DFT results

| Crystal | Symmetry | Case | Method | Remark | Surface energy [J/m^2] | measured |
|---|---|---|---|---|---|---|
| Sr4Mg3 | I4/mmm | (101) surface, 8.1 Å film | DFT (PBEsol) | - | 0.53 | - |
| MgY2Sc | P4/mmm, #123 | (110) facet, 7.4 Å thick film | DFT (r2SCAN) | - | 1.05 | - |
| InAlBP3 | P3m1, #156 | (11-20) facet, 5.6 Å thick film | DFT (r2SCAN) | - | 0.46 | - |
| TaPd5Al4 | P4/mmm, #123 | (101) facet, 8.7 Å thick film | DFT (r2SCAN) | - | 1.90 | - |
| Sc3Mo4 | I4/mmm, #139 | (101) facet, 9.4 Å thick film | HISS | doubtful: it includes the strain energy of another functional's geometry | 2.22 | - |
| MoNi2Si2 | P4/mbm, #127 | (100) facet, 16.8 Å thick film | DFT (PBEsol) | - | 2.47 | - |
| HfTa2NbN4 | P3m1, #156 | (11-20) facet, 7.5 Å thick film | r2SCAN+SOC | doubtful: it includes the strain energy of another functional's geometry | 2.66 | - |
| PtAgCu5Al | R3m, #160 | (11-20) facet, 4.2 Å thick film | vdW-DF-C09 | doubtful: it includes the strain energy of another functional's geometry | 1.91 | - |
| Ba4SrAu | P21/m | (010) surface, 4.2 Å film | BLYP+D3(BJ) | doubtful: it includes the strain energy of another functional's geometry | 0.64 | - |
| Zr3NbN4 | R-3m, #166 | (11-20) facet, 4.8 Å thick film | PET-OMat-S (machine-learned potential) | - | 2.32 | - |
| Zr2Ru3PdSi3 | Amm2, #38 | (110) facet, 5.3 Å thick film | DFT (r2SCAN) | - | 2.14 | - |
| Pd5Se | C2/m | (010) surface, 10.8 Å film | HISS | doubtful: it includes the strain energy of another functional's geometry | 0.97 | - |
| HfFe2Ge | Fm-3m | (110) surface, 4.2 Å film | DFT (PBEsol) | - | 2.04 | - |
| Sr3Al2Si2 | Immm | (010) surface, 11.9 Å film | DFT (PBEsol) | - | 0.91 | - |
| fcc Ag | - | (311) facet, 12.2 Å thick film | hybrid DFT (HSE06) | doubtful: it includes the strain energy of another functional's geometry | 0.90 | Ag (Fm-3m): mean surface energy 1.14 J/m² (crystal-vapour) |
| ZrInAl2 | I-4m2 | (100) surface, 4.0 Å film | PET-MAD-S 1.6 (machine-learned potential) | - | 1.53 | - |
| MgTiAuAg | F-43m, #216 | (110) facet, 9.1 Å thick film | GAM | doubtful: it includes the strain energy of another functional's geometry | 1.36 | - |
| Si5CGe4 | Cm | (010) surface, 5.6 Å film | hybrid DFT (HSE06) | doubtful: it includes the strain energy of another functional's geometry | 1.26 | - |
| NbRh | P21/m | (010) surface, 9.1 Å film | GAM | doubtful: it includes the strain energy of another functional's geometry | 2.50 | - |
| TaRh | P2/m, #10 | (001) facet, 4.5 Å thick film | r2SCAN+SOC | - | 2.24 | - |
| Cu8Ge | I4/mmm | (100) surface, 3.8 Å film | DFT (r2SCAN) | - | 1.73 | - |
| MoNiAs | P-62m, #189 | (10-10) facet, 10.3 Å thick film | PET-OMat-S (machine-learned potential) | - | 1.55 | - |
| Nb5CrMn4 | P4/mmm, #123 | (110) facet, 6.4 Å thick film | HSE12 | doubtful: it includes the strain energy of another functional's geometry | 0.80 | - |
| KTl2Br3 | Immm, #71 | (010) facet, 6.5 Å thick film | PET-OMat-S (machine-learned potential) | - | 0.07 | - |
| CrPt5 | P4/mmm, #123 | (110) facet, 3.8 Å thick film | MS1 | doubtful: it includes the strain energy of another functional's geometry | 2.41 | - |
| In5Sn | R32, #155 | (10-10) facet, 8.2 Å thick film | DFT (PBEsol) | - | 0.46 | - |
| PbSe | P63/mmc | (11-20) surface, 6.3 Å film | DFT (r2SCAN) | - | 0.52 | - |
| Mn5Fe2 | C2/c, #15 | (001) facet, 15.6 Å thick film | PET-OMat-S (machine-learned potential) | - | 2.98 | - |
| CdZn2S2Se | R3m, #160 | (11-20) facet, 3.9 Å thick film | DFT (LDA) | doubtful: it includes the strain energy of another functional's geometry | 0.36 | - |
| SrSiAs2 | I-42d, #122 | (110) facet, 5.0 Å thick film | DFT (PBEsol) | - | 0.56 | - |
| AgF2 | Pbcn, #60 | (010) facet, 10.6 Å thick film | PET-MAD-S 1.6 (machine-learned potential) | - | 0.93 | - |
| PtAg | P4/nmm | (110) surface, 7.9 Å film | r2SCAN+SOC | doubtful: it includes the strain energy of another functional's geometry | 1.51 | - |